We ran RPBE//rev-vdW-DF2 on NH₂(ads) on N(CH₃)₂-precovered Mo(110) with a N(CH₃)₂ areal density of 2.7 × 10^14 cm⁻² (supercell area of 1.12 nm²) (remark: the same calculation in rev-vdW-DF2 missed its lab check on clean surfaces) and found that its energy of formation from NH₃(g) and H₂(g) is -0.69 eV and its change in adsorption energy relative to the clean surface (positive = weaker binding) is 0.04 eV.